Calculated properties

With r²SCAN, we obtain for ScBN2 (P3m1) (fixed InBN2 cell) (remark: doubtful) a mean electron effective mass of 0.93 m_e.

With r²SCAN, we obtain for ordered Hf0.4Zr0.6O2 (I4/mmm) a mean electron effective mass of 0.97 m_e.

With RPBE, we obtain for ordered Sn0.5Si0.5C (P3m1) (+1.2% isotropic strain within the (0001) plane) a mean electron effective mass of 0.39 m_e.

Calculations on Pb2SnTiO6 (Pm) with PBEsol+U yield a mean electron effective mass of 0.44 m_e.

With r2SCAN+D4, we obtain for γ-Ag3SI a mean electron effective mass of 0.20 m_e.

With revTPSS, we obtain for a sheet of As (+3% uniaxial strain in its plane, at right angles to a shortest lattice vector, other dimensions held) (remark: doubtful) a mean electron effective mass of 0.40 m_e.

With GFN1-xTB (tight binding), we obtain for Cu5Cl3Br2 (Immm) a mean electron effective mass of 0.27 m_e.

With GGA-PBE, we obtain for ordered Ga0.8Al0.2P (I-4) (remark: doubtful) a mean electron effective mass of 0.37 m_e.

Calculations on GeSiN2O (P21) with GGA-PBE yield a mean electron effective mass of 0.43 m_e.

Calculations on beta-quartz SiO2 with PBE+D3(BJ) yield a mean electron effective mass of 0.52 m_e. In the lab, SiO2 (amorphous) shows an electron mass of 0.5 m_e (film, tunnelling effective mass, thermally grown thin oxide, Fowler-Nordheim tunnelling).

Calculations on Ga2AlBSb4 (Cm) with LAK yield a mean electron effective mass of 0.22 m_e.

With GGA-PBE, we obtain for Zn2SnGeO6 (R3) (+2% uniaxial strain along [0001]) a mean electron effective mass of 0.21 m_e.